DFT results

We ran r2SCAN on HSE06 geometries on a Mg_B center in c-BN (charge q = +1, electron spin 1, symmetry ≈ C_3v) (remark: such values missed their lab check; probably depends on the cell's size; not corrected for spin contamination) and found that its zero-field splitting D (spin-spin part only) is 1300 MHz and its size of the zero-field splitting E (spin-spin part only) is 0.00 MHz.
When the C_O–C_O center in α-Al2O3 (0 charge state, S = 1, near-C1 symmetry) is calculated with PBEsol on HSE06 geometries (remark: such values missed their lab check; not corrected for spin contamination; values under 150 MHz may be the supercell's), the zero-field splitting D (spin-spin part only) is 7254 MHz and the size of the zero-field splitting E (spin-spin part only) is 48 MHz.
We ran hybrid DFT (HSE06) on a Li_C center in diamond (C) (q = -1, S = 1, approx. Cs point group) (remark: such values missed their lab check; not corrected for spin contamination; D's sign means little) and found that its zero-field splitting D (spin-spin part only) is 2447 MHz and its size of the zero-field splitting E (spin-spin part only) is 725 MHz.
We ran DD-PBE0 on HSE06 geometries on B on Al's site next to interstitial N in wurtzite AlN [P63mc] (charge +1, spin 1, about Cs symmetry) (remark: such values missed their lab check; the ground state is unsure; not corrected for spin contamination; values under 150 MHz may be the supercell's) and found that its zero-field splitting D (spin-spin part only) is 16899 MHz and its size of the zero-field splitting E (spin-spin part only) is 134 MHz.
When a Zn_Si center in 3C-CSi (3C polytype, q = +1, S = 3/2, ~Td) is calculated with DD-PBE0 on HSE06 geometries (remark: such values missed their lab check; not corrected for spin contamination; values under 150 MHz may be the supercell's), the zero-field splitting D (spin-spin part only) is 0.00 MHz and the size of the zero-field splitting E (spin-spin part only) is 0.00 MHz.